When a C atom (bonded to 3 H and N; one of 2 alike) of intact adsorbed SiMe3(NMe2) on F-covered α-cristobalite SiO2(101) (F coverage = 4.9 nm⁻²) (coverage 0.61 per nm²) is calculated with HSE06 ΔSCF on r²SCAN+rVV10 geometries (remark: its lab check passed, but had no case like this), the EB(C 1s) (adsorbate-free surface E_vac = 0, calibrated to one experimental line) is 291.99 eV.

When a C atom (in C14H17Ru; bonded to H, 2 C and Ru; one of 7 alike) of the adsorbed product of the step Ru(EtCp)2 → C14H17Ru* + H* (Ru(EtCp)2 dissociates at a C-H bond of an ethyl's CH3) on clean Ir(111) (coverage 0.98 per nm²) is calculated with RPBE ΔSCF on r²SCAN+rVV10 geometries (remark: its lab check passed, but had no case like this; the product may have lower forms; a charge-transfer final state, so the main line may lie higher), the carbon 1s electron binding energy below the Fermi level after calibration against a single experimental peak is 284.71 eV.

When a C atom (in C8H8O2Ru; bonded to 2 H and 2 C; one of 2 alike) of the adsorbed product of the step Ru(chd)(CO)3 → Ru(chd)(CO)2* + CO (chd = 1,3-cyclohexadiene) on HfO2(-111) (monoclinic, hydroxylated, 2.3 terminal OH nm⁻² + 2.3 bridging OH nm⁻²) (coverage 0.76 per nm²) is calculated with PBEsol ΔSCF on r²SCAN+rVV10 geometries (remark: its lab check passed, but had no case like this; the product may have lower forms), the EB(C 1s) (adsorbate-free surface E_vac = 0, calibrated to one experimental line) is 289.75 eV.

When a C atom (in C2H7Si; bonded to 3 H and Si; one of 2 alike) of reacted SiHMe3 (split into C2H7Si (on Al and O) and CH3 (on Al)) on clean α-Al2O3(0001) surface (coverage 0.73 per nm²) is calculated with PBEsol ΔSCF on r²SCAN+rVV10 geometries (remark: its lab check passed, but had no case like this; other products may be lower), the EB(C 1s) (adsorbate-free surface E_vac = 0, calibrated to one experimental line) is 289.37 eV.

We ran PBEsol ΔSCF on r²SCAN+rVV10 geometries on a C atom (bonded to 2 H and 2 C; one of 2 alike) of intact adsorbed tricarbonyl(1,3-cyclohexadiene)ruthenium on O-precovered Ru(0001) (0.25 ML, hcp sites, 2×2) (coverage 0.99 per nm²) (remark: its lab check passed, but had no case like this) and found that its carbon 1s electron binding energy below the Fermi level after calibration against a single experimental peak is 284.75 eV.

When a C atom (in C2H6N; bonded to 3 H and N; one of 2 alike) of the adsorbed product of the step Hf(NMe2)4 → Hf(NMe2)3* + NMe2* on clean W(110) (coverage 0.88 per nm²) is calculated with PBEsol ΔSCF on r²SCAN+rVV10 geometries (remark: its lab check passed, but had no case like this; the product may have lower forms), the carbon 1s electron binding energy below the Fermi level after calibration against a single experimental peak is 285.29 eV.

We ran PBEsol ΔSCF on r²SCAN+rVV10 geometries on a C atom (in C8H24N4Ta; bonded to 3 H and N; one of 8 alike) of the adsorbed product of the step Ta(NMe2)5 → Ta(NMe2)4* + NMe2* on clean Mo(110) (coverage 0.89 per nm²) (remark: its lab check passed, but had no case like this; the product may have lower forms; the hole is probably overscreened in this small cell; a charge-transfer final state, so the main line may lie higher) and found that its carbon 1s electron binding energy below the Fermi level after calibration against a single experimental peak is 286.46 eV.

When a C atom (bonded to H, C and N, and to Ru of the surface; one of 2 alike) of intact adsorbed pyrrole on RuAl(110) (clean surface) (coverage 1.00 per nm²) is calculated with r²SCAN ΔSCF on r²SCAN+rVV10 geometries (remark: its lab check passed, but had no case like this), the carbon 1s electron binding energy below the Fermi level after calibration against a single experimental peak is 284.90 eV.

When a C atom (in C4H11NSi; bonded to 3 H and Si) of reacted SiMe3(NMe2) (split into C4H11NSi (on N and Si), H (on N) and CH3 (on Si)) on bare (0001) β-Si3N4 (coverage 0.67 per nm²) is calculated with PBEsol ΔSCF on r²SCAN+rVV10 geometries (remark: its lab check passed, but had no case like this; the surface is metastable, as it has a lower form; other products may be lower), the EB(C 1s) (adsorbate-free surface E_vac = 0, calibrated to one experimental line) is 290.38 eV.

When a C atom (in C5O5W; bonded to O and W, and to 3 Rh of the surface) of the adsorbed product of the step W(CO)5* → W(CO)4* + CO* (earlier: W(CO)6 dissociates at its bond to CO) on clean Rh(111) (coverage 1.01 per nm²) is calculated with PBEsol ΔSCF on r²SCAN+rVV10 geometries (remark: its lab check passed, but had no case like this; the product may have lower forms), the carbon 1s electron binding energy below the Fermi level after calibration against a single experimental peak is 285.43 eV.

When a C atom (in C5O5W; bonded to O and W; one of 3 alike) of reacted W(CO)6 (split into C5O5W (on Co) and CO (on Co)) on clean Co(0001) (coverage 1.19 per nm²) is calculated with r²SCAN ΔSCF on r²SCAN+rVV10 geometries (remark: its lab check passed, but had no case like this; other products may be lower), the carbon 1s electron binding energy below the Fermi level after calibration against a single experimental peak is 285.67 eV.

We ran PBEsol ΔSCF on r²SCAN+rVV10 geometries on a C atom (bonded to 3 H and C; one of 3 alike) of intact adsorbed GaEt3 on TiN(100) (clean surface) (coverage 0.86 per nm²) (remark: its lab check passed, but had no case like this; the hole is probably overscreened in this small cell) and found that its carbon 1s electron binding energy below the Fermi level after calibration against a single experimental peak is 285.60 eV.

When a C atom (bonded to 3 H and C; C-C 1.52 Å) of intact adsorbed acetylacetone (enol) on clean (001) face of TiSi2 in the C54 structure (coverage 0.64 per nm²) is calculated with r²SCAN ΔSCF on r²SCAN+rVV10 geometries (remark: its lab check passed, but had no case like this; the thin slab distorts; the surface is metastable, as it has a lower form), the carbon 1s electron binding energy below the Fermi level after calibration against a single experimental peak is 285.24 eV.

When a C atom (bonded to 3 H and Pt; 5.5 Å above the adsorbate-free surface's top heavy atom; one of 2 alike) of intact adsorbed Pt(MeCp)Me3 on bare CoSi2(111) slab whose topmost trilayer is Si–Co–Si (coverage 0.91 per nm²) is calculated with r²SCAN ΔSCF on r²SCAN+rVV10 geometries (remark: its lab check passed, but had no case like this; a charge-transfer final state, so the main line may lie higher), the carbon 1s electron binding energy below the Fermi level after calibration against a single experimental peak is 284.28 eV.

We ran HSE06 ΔSCF on r²SCAN+rVV10 geometries on a C atom (in C2H5; bonded to 3 H and C) of reacted C2H4 (turned into C2H5 (with H from the slab, on Si)) on H-terminated Si0.5Ge0.5(100)-(2×1) (one H per dimer atom) (coverage 0.82 per nm²) (remark: one random arrangement of the alloy; other products may be lower) and found that its EB(C 1s) (adsorbate-free surface E_vac = 0, calibrated to one experimental line) is 289.41 eV.

When a C atom (in C7H7O; bonded to H and 2 C; one of 5 alike) of reacted benzaldehyde (turned into C7H7O (with H from the slab, on Si)) on 2×1-reconstructed Si(100) slab with both atoms of every dimer singly H-terminated (coverage 0.85 per nm²) is calculated with r²SCAN ΔSCF on r²SCAN+rVV10 geometries (remark: its lab check passed, but had no case like this; other products may be lower), the EB(C 1s) (adsorbate-free surface E_vac = 0, calibrated to one experimental line) is 289.10 eV.

We ran r²SCAN ΔSCF on r²SCAN+rVV10 geometries on a C atom (bonded to O and Mo, and to Ni of the surface) of intact adsorbed Mo(CO)6 on clean (010) face of orthorhombic NiSi (Pnma, shortest axis b) (coverage 0.89 per nm²) (remark: its lab check passed, but had no case like this; the thin slab distorts; the surface is metastable, as it has a lower form; at best metastable, as a reacted form is lower; a bond of the surface opens) and found that its carbon 1s electron binding energy below the Fermi level after calibration against a single experimental peak is 285.30 eV.

When a C atom (bonded to H and 2 C; C-C 1.39 to 1.40 Å; one of 2 alike) of gaseous aniline (isolated molecule) is calculated with r²SCAN ΔSCF on r²SCAN+rVV10 geometries, the C 1s core ionization energy (vacuum-level reference, calibrated using one measured peak) is 289.86 eV, the XPS chemical shift of C 1s vs. C bonded to 4 H in CH4(g) is -0.98 eV, the initial-state component of the C 1s binding energy shift with respect to C coordinated by 4 H atoms in gaseous CH4 is 0.45 eV and the C 1s final-state shift (screening part only) vs. C bonded to 4 H in CH4(g) is -1.43 eV.

We ran PBEsol ΔSCF on r²SCAN+rVV10 geometries on a C atom (bonded to 3 H and Si; one of 3 alike) of intact adsorbed SiMe3Cl on AlN(10-10) (clean surface) (coverage 1.08 per nm²) (remark: its lab check passed, but had no case like this; at best metastable, as a reacted form is lower) and found that its EB(C 1s) (adsorbate-free surface E_vac = 0, calibrated to one experimental line) is 289.69 eV.